Task: estimate the HSE06@PBE result for Si$_2$N$_2$O [#36] (biaxial ε$_∥$ = +1.2%, (010) plane).
Answer: computed band gap 6.3 eV

Q: What does r²SCAN give for Cu2AlGaO4 [Imm2] (-0.5% biaxial strain in the (001) plane)?
A: The strain energy E$_s$ is 0.910 meV/atom and the average of the two in-plane principal stresses (tension taken as positive) is -2.355 GPa.

Q: What does PBEsol give for a sheet of MoSeTe (remark: doubtful)?
A: The IP is 4.9 eV.

Q: What does MEAM (force field) give for MnFeCo2 [P2/m] (+3% uniaxial strain along [100], other dimensions held)?
A: The strain energy E$_s$ is 10.31 meV/atom and the tension-positive uniaxial stress is 9.260 GPa.

Q: What does SevenNet-0+D3(BJ) (machine-learned potential) give for HfGeSi$_2$O$_8$ [#35]?
A: The G$_{VRH}$ is 132.4 GPa and the Hill-averaged Young's modulus is 338.0 GPa.

Task: estimate the PET-OMat-S (machine-learned potential) result for Co$_5$Re$_3$ [#25] (biaxial ε$_∥$ = +1.2%, (010) plane).
Answer: atomic volume 13 A^3/atom

Q: What does MACE-MPA-0 (machine-learned potential) give for SnGeSi4N8 [Pm] (+0.5% biaxial strain in the (001) plane)?
A: The atomic volume is 12 A^3/atom.

Task: estimate the PET-OMat-S (machine-learned potential) result for WTi [#221].
Answer: ΔE$_f$ 0.1 eV/atom